Calculations on trigonal Ta₂Nb₂CN₃ (P3m1) with optB88-vdW (remark: doubtful: it includes the strain energy of another functional's geometry) yield a ΔEf of -1.09 eV per atom.
With DFT-PBE, we obtain for hexagonal Sn₆SiO₈ (P6₃mc) a ΔEf of -1.55 eV per atom.
With WC, we obtain for cubic Co₃N₄ (Fd3̄m) (remark: doubtful: it includes the strain energy of another functional's geometry) a ΔEf of 0.29 eV per atom.
Calculations on hexagonal ordered ScIn₀.₅Ga₀.₅Se₃ (P6̄m2) with DFT-PBEsol yield a ΔEf of -0.90 eV per atom.